Simulation summary

According to SevenNet-l3i5 (machine-learned potential), PdSrCl6 (R-3, no. 148) has an energy of formation of -1.12 eV/atom.
According to SevenNet-0+D3(BJ) (machine-learned potential), Hf2N2Se (P63/mmc) has an energy of formation of -1.82 eV/atom.
According to mBEEF, Co5Zr (F-43m, no. 216) has an energy of formation of -0.22 eV/atom.
At the DFT-HSE06 level, AuCuK2I6 (I4/mmm, no. 139) shows an energy of formation of -0.79 eV/atom.
At the DFT-PBEsol level, Pt2CoTi3Si3 (P3m1, no. 156) ((0001)-plane biaxial strain: +1%) shows a volume of 16.2 Å³/atom.
At the DFT (LDA) level, AlPdMg2 (P4/mmm, no. 123) shows a volume of 16.4 Å³/atom.
According to N12, CoNa2Se2 (Ibam, no. 72) (up-up-down spin configuration) has a net moment of 0.16 μB/atom.
According to PBEsol+D3, Pb2Ag2La (I4/mmm, no. 139) has a density of states within about 0.2 eV of the Fermi level of 0.290 states/eV per atom.